Crystal & Space group & Case & Theory & Remark & Result \\
\hline
gas-phase reaction HfCpCl3 + Si(OH)3(Si(OH)3) → Hf(Si(OH)3)CpCl2 + SiCl(OH)3 & - & second reactant: a molecular model of an oxygen vacancy, which is an Si-Si bond; surface modeled: silica & PBE0-D3(BJ)//ωB97X-D3(BJ) & not checked against measurements & reaction enthalpy ΔH$_{r}$ (298 K) 75.9 kJ mol⁻¹ \\
aqueous cleavage of the Hf-O bond of Hf(OH)3-OZr(OH)3 (a cluster model of doped or mixed HfO2) by HF2⁻ & - & 3 added explicit waters, c(etchant) = 1 mol/L, via initial addition of the new group to the metal & ωB97M-V/C-PCM//B3LYP-D4 & this method missed its lab check; the metal has fewer neighbors than in many solids, so may react far more easily than its film; the metal may hold too few waters; ωB97M-V's barriers on metals are below measured ones; forms with a further bridge, which can be much lower, were left out & ΔG‡(25 °C, largest rise from reactants or any earlier minimum) 70.8 kJ mol⁻¹; log10 of the pseudo-first-order Eyring rate constant per bond in s⁻¹ at 25 °C and 1 mol/L etchant 0.4 \\
the reaction CH3CH(CH3)NCH* → CH3CH(CH3)NC* + H* on Ni(111) & - & - & RPBE//rev-vdW-DF2 & not checked against measurements & Δ$_{r}$E for separately adsorbed species -0.42 eV \\
NiSi$_{2}$ & #225 & randomly distributed C interstitials, 2.9 defects per 100 lattice sites, static lattice, directionally averaged & PBEsol + Kubo-Greenwood & not checked against measurements; over 15% unsure, as the sampled cells differ; many defects may have changed form on relaxing & residual (zero-temperature) resistivity 64.9 uOhm cm; residual resistivity per unit defect concentration 22 μΩ cm per % of sites \\
low-density non-crystalline InGaZnO$_{4}$ (mass density 4.75 g/cm³) & - & O atom (of a hydroxyl; neighbours Zn at 1.95 Å (which has 3 O), In at 2.13 Å (4 O); H at 0.974 Å; 0.97 Å from the defect) at an O vacancy holding two H (charge +2; as one H on metal and a hydroxyl; the missing O was bonded to 2 In and 1 Ga; nearest metals Ga at 1.7 Å, In at 2.0 Å, In at 2.3 Å, In at 3.6 Å and Zn at 4.6 Å) & LAK on r2SCAN geometries & such values missed their lab check; a learned potential made the glass & ¹⁷O quadrupole coupling constant (C_Q) 6.90 MHz; quadrupolar asymmetry parameter η$_{Q}$ 0.64 \\
the aqueous equilibrium [In(H2O)6]³⁺ + C3H3NS ⇌ [In(C3H3NS)(H2O)5]³⁺ + H2O & - & ligand, in any protonation state: thiazole & ωB97M-V/C-PCM//B3LYP-D4 with no outer waters & the same calculation in ωB97M-V/SMD missed its lab check & log K for binding at 25 °C 5.0 \\
amorphous In-Ga-Zn oxide (In:Ga:Zn = 3:1:2) & - & interstitial H (charge -1) & r2SCAN & not checked against measurements; a learned potential made the glass; without the cell's charged background, about 0.2 eV higher per unit of positive charge; with the core hole its sign may differ; some sites aren't minima in HSE06; some sites include a lasting rearrangement of the glass; most sites probably have a lower form & initial-state O 1s BE shift (avg. over O within 4 Å of the defect vs. same atoms without it, avg. of 22 sites) -0.10 eV; initial-state O 1s binding energy shift (averaged over O atoms within 4 Å of the defect, relative to the same atoms in the defect-free structure, minimum of 22 sites) -0.26 eV; initial-state O 1s BE shift (avg. over O within 4 Å of the defect vs. same atoms without it, max. of 22 sites) 0.01 eV \\
gaseous TaCl(NH2) & - & name: amidochlorotantalum & PBE0-D3(BJ)//ωB97X-D3(BJ) & not checked against measurements; a ground state's spin is unsure & vertical IP 7.23 eV; IP_ad 7.01 eV; electron affinity (vertical) 0.74 eV; electron affinity E(optimized neutral) − E(optimized anion) 0.82 eV; VDE of the anion 0.99 eV \\
monoclinic HfO$_{2}$ & - & W$_{\mathrm{Hf}}$ defect, total spin moment of 2 μB in the -2 charge state and 1 μB in the -3 charge state, with a metastable structure in the -2 charge state & HISS & one charge is never the lowest (negative U); the same atoms are lower as another defect; such values missed their lab check & vertical optical transition energy for electron ionization at q = -3 1.96 eV \\
AlAs & #216 & (111) coherent twin boundary, rotation-type twin, free-carrier density 10×10²⁰ h⁺/cm³ & HSE06 on r2SCAN geometries & not checked against measurements; the cell has little or no gap & planar fault energy 8.5 mJ/m² \\
amorphous 1:4:1 indium-gallium-zinc oxide & - & Ga atom (bonded to 4 O at 1.80 to 1.88 Å), melt-quench model no. 1, without defects & LAK on r2SCAN geometries & such values missed their lab check; a learned potential made the glass & C_Q (e²qQ/h) of ⁷¹Ga -17.6 MHz \\
amorphous Si$_{3}$N$_{4}$ surface with 4.3 NH$_{2}$ and 4.3 NH groups per nm² & - & Cl atom (bonded to 3 F, and to N of the surface) of intact adsorbed ClF3, coverage = 0.86/nm2 & r2SCAN ΔSCF on r2SCAN+rVV10 geometries & its lab check passed, but had no case like this; one small patch, and a learned potential made the glass; the surface is metastable, as it has a lower form; at best metastable, as a reacted form is lower; less sure, as electrons probably drifted into a level that the hole pulls down & Cl 2p3/2 BE (vs. E$_{vac}$ of the adsorbate-free surface, one-point calibration to experiment) 207.14 eV \\
hexagonal La2O3 & P-3m1 & interstitial Mo & r2SCAN with HSE06 band edges & a lower state may be missing; a charge may not be stable & zero-phonon line energy E$_{ZPL}$ for capture of a hole by the defect with charge +1 3.02 eV; d$_{FC}$ (hole capture, initial charge state +1) 1.04 eV; average vibrational quantum for hole capture by a center of charge +1 40 meV; lower limit on the Huang–Rhys factor for hole capture by a center of charge +1 26.1; classical hole capture barrier (q = +1) 0.95 eV; photoluminescence linewidth at 300 K for recombination of a valence-band hole with the defect in charge state +1 0.59 eV \\
(55$\bar{1}$)/(117)[1$\bar{1}$0] asymmetric tilt CSL boundary (Σ = 3) in B1-phase TiN & - & - & RPBE & not checked against measurements; a lower structure may exist & grain-boundary energy, γ$_{GB}$ 1.667 J m-2 \\
Al$_{0.75}$Sc$_{0.25}$N (wurtzite), In content 12.5% of cation sites & - & unstressed single-domain crystal, disorder represented by a single Al$_{30}$Sc$_{12}$In$_{6}$N$_{48}$ quasirandom cell & PBEsol & the same calculation in r2SCAN+rVV10 missed its lab check & piezoelectric charge constant d33 15.7 pm/V; piezoelectric charge constant d31 -6.1 pm/V; piezoelectric charge constant d15 -3.7 pm/V; d$_{33}$,f of a substrate-clamped film along the c axis 9.12 pm/V \\
Rh ad-cluster of 6 atoms on Ru(0001) & - & lowest-energy geometry found, no chemical reaction with the support & r2SCAN+rVV10 & this method missed its lab check; a larger cell may hold a lower, longer shape; the program warned about an electronic state & fragmentation energy into adsorbed clusters of 4 and 2 atoms 1.40 eV \\
amorphous ternary oxide containing indium and gallium in a mole ratio of 3 to 1 & - & O atom (neighbours Ga at 1.85 Å (which has 4 O), In at 2.12 Å (4 O), In at 2.17 Å (6 O)), melt-quench model no. 2, without defects & HSE06 ΔSCF on r2SCAN geometries & not checked against measurements; a learned potential made the glass & O 1s core-level binding energy shift relative to the O average in the defect-free film 0.37 eV \\
CoCp(CO)2 adsorbed on bare NiAl(110) & - & molecular adsorbate, areal density 1.08 nm⁻² & rev-vdW-DF2 & the same calculation in r2SCAN+rVV10 missed its lab check & ΔE$_{ads}$ (negative means binding) -1.61 eV \\
amorphous 5:1:3 indium-gallium-zinc oxide & - & O atom (bonded to 1 In and 3 Zn; 3.59 Å from the defect) at an O vacancy holding one H (charge +1; as H on metal; the missing O was bonded to 3 In and 1 Zn; nearest metals Zn at 1.6 Å, In at 2.1 Å, In at 2.6 Å, Zn at 3.0 Å and In at 3.0 Å) & LAK on r2SCAN geometries & such values missed their lab check; a learned potential made the glass & ¹⁷O quadrupole coupling constant (C_Q) 2.65 MHz \\
LaPtSi$_{2}$ & #63 & r²SCAN geometry, c < a < b setting & LAK + Boltzmann transport with a constant mean free path & not checked against measurements & orbital MR (B ⊥ I, Bλ = 100 T nm, three-axis average) 2.1 %; orbital MR (B ⊥ I, Bλ = 1000 T nm, three-axis average) 44 %; orbital magnetoresistance with field parallel to current (average of three axes, B times mean free path = 100 T nm) 0.81 %; orbital magnetoresistance with field parallel to current (average of three axes, B times mean free path = 1000 T nm) 14 % \\
Si-I & - & Cr$_{\mathrm{i}}$ defect, +1 charge state with 5 unpaired e⁻, excluding scattering by free carriers & r2SCAN + T-matrix and Boltzmann transport & this method missed its lab check on dopants that give free carriers; leaves out scattering by the defect's spin or reorientation & number density of defects degrading the 300 K lattice thermal conductivity by 10% 6.2e+18 cm⁻³; number density of defects degrading the 300 K lattice thermal conductivity by 50% 1.2e+20 cm⁻³ \\
amorphous Ga-Zn oxide (Ga:Zn = 1:2) & - & O vacancy (charge +1; the missing O was bonded to 1 Ga and 3 Zn; nearest metals Ga at 1.6 Å, Zn at 2.0 Å, Zn at 2.2 Å, Zn at 2.3 Å and Zn at 3.2 Å) & HSE06 on r2SCAN geometries & not checked against measurements; a learned potential made the glass; this form is never the stable one in HSE06 & overall ESR hyperfine broadening from In, Ga and H nuclei (standard deviation σ) 68.8 mT; standard deviation of the full EPR spectrum due to In, Ga and H hyperfine splittings excluding the largest-contributing nucleus 3.8 mT; effective fraction of the ~160-atom cell over which the spin is delocalised (participation ratio) 0.038 \\
gas-phase reaction in which HI adds oxidatively to the acetylacetonato complex Rh(acac)(CO) to produce RhH(acac)I(CO) & - & acac: acetylacetonate & PBE0-D3(BJ)//ωB97X-D3(BJ) & the same calculation in ωB97M-V missed its lab check on transition metals' reaction enthalpies & reaction enthalpy ΔH$_{r}$ (298 K) -163.1 kJ mol⁻¹ \\
TiCu$_{2}$P & #141 & r2SCAN-relaxed structure & LAK & - & ballistic conductance per unit area across the (001) plane 0.347 ×10¹⁵ S/m²; ballistic conductance per unit area across the (100) plane 0.458 ×10¹⁵ S/m²; ballistic conductance per unit area across the (110) plane 0.489 ×10¹⁵ S/m²; ballistic conductance per unit area across the (101) plane 0.457 ×10¹⁵ S/m²; ballistic conductance per unit area across the (111) plane 0.488 ×10¹⁵ S/m² \\